Computed values

Cu substituting for Co in TiNbMoCo [F-43m] (1 in 8) was studied in DFT (r2SCAN) (remark: doubtful), where its density of states within about 0.4 eV of the Fermi level equals 0.567 states/eV per atom, its spin polarisation near the Fermi level equals 17.69 %, its net spin moment of the cell equals 3.921 μB and its largest spin moment on one atom equals 1.143 μB.